| formula | space group | method | ΔE<sub>f</sub> [eV per atom] |
|---|---|---|---|
| Cd<sub>3</sub>SeTe<sub>2</sub> | P-3m1, #164 | rev-vdW-DF2 | -0.33 |